DFT results

Within VASP (PBE-D3), SiO2 with the CFI topology at a temperature of 270 K and a pressure of 2 bar (Kr containing 20% Xe, depressurized to 0.02 bar) is found to have an adsorption working capacity of 0.641 mmol/g and a percentage released of 54.5 %.

STF-type SiGeO4 at 320 K and 4 bar (5% Cl2 in N2, emptied to 0.02 bar) was studied in VASP (rev-vdW-DF2), where its adsorption working capacity equals 0.430 mmol/g.

AlPO4 of zeolite framework type ATO at a temperature of 325 K and a pressure of 4 bar (10% CF4 in N2, evacuated to 0.02 bar) was studied in VASP (PBE-D3), where its adsorption working capacity equals 0.186 mmol/g and its percentage released equals 77.7 %.